DFT results

F dopant at the O site of amorphous In-Ga-O with cation ratio In:Ga = 2:1, oxygen position formerly bound to four indium atoms at 2.12, 2.15, 2.24 and 2.26 Å, Fermi level at the bottom of the conduction band, relative to half a molecule each of F2 and O2; HSE06 (relaxed in HSE06) (remark: a learned potential made the glass; not checked against measurements; one site in one model); E_form, charge state +1: -1.05 eV; E_form, charge state -1: 0.98 eV
Cu2O(100) with 5.6 bridging OH per 100 Å² (model for the native oxide on copper), H2O adsorbed on a full inhibitor layer of 3-hexyne (bound by hexyne + H* → C6H11*; 2.8 per nm²), 1.43 nm² surface unit cell; r²SCAN+rVV10 (remark: this method missed its lab check on layers' densities and losses); E_ads of the molecule (negative = bound): -0.58 eV
Zr (P63/mmc, hexagonal), Li substituting for Zr at the I2 intrinsic stacking fault on (0001); r2SCAN (remark: not checked against measurements); segregation energy at the site closest to the fault plane (negative = bound): 0.018 eV; E_seg at the most stable site near the fault, negative for binding: -0.094 eV
elementary step Al(CH3CH(CH2)CH3)3Cl* → Al(CH3CH(CH2)CH3)3* + Cl* over the Al–Rh-terminated (110) surface of RhAl; rev-vdW-DF2 (remark: this method puts whole depositions too far uphill); ΔrE for separately adsorbed species: -0.38 eV